Simulation summary

Sb3GaSe4Te2 (Cm), free-standing 2D crystal, 1 layer thick by r2SCAN+D4 (remark: doubtful) -> EA 4.26 eV
GaAl2N3, (010) surface slab, around 14 Å thick, {110} surface in the parent cubic setting by LDA -> EA 3.39 eV
hexagonal lutetium oxide(0001) surface, 11.5 Å thick by PBE -> EA 2.75 eV; vs experiment: Lu2O3 (Ia-3): electron affinity = 2 eV
LiBiO3 (R-3c), (11-20) surface, 5.4 Å film by PBEsol -> EA 6.46 eV
InBP2(11-20) surface (R3m), 3.7 Å thick by RPBE -> EA 4.07 eV
Pb2SSe (P4mm), (110) surface, 9.2 Å film by LDA -> EA 4.09 eV
GeSiO4 (Cmmm), (010) surface, 15.3 Å film by PBEsol -> EA 5.54 eV
In3Sb3Se4S2Te3, sheet by PBE+D3 (remark: doubtful) -> EA 5.02 eV